Computed values

Within rev-vdW-DF2, an ordered monolayer of the phosphonic acid C7H9O3P (R-PO(OH)2 → RPO3H* + ½ H2, R = benzyl) on clean (110) facet of RuAl (areal density 3.19 nm⁻², 2-molecule supercell) (remark: this kind of calculation missed its lab check; r2SCAN+rVV10's magnetism here may be an artefact; such tilts were far too large) is found to have a tail tilt ⟨θ⟩ from the surface normal of 60 °.